Calculated properties

We ran GGA-PBEsol on AgAuS (space group Cmcm) (+1.5% biaxial strain in the (001) plane, other dimensions held) and found that its mean distance to the nearest neighbour is 2.396 Å, its shortest distance from Ag to its first shell of neighbours is 2.408 Å and its longest distance from Ag to its first shell of neighbours is 2.408 Å.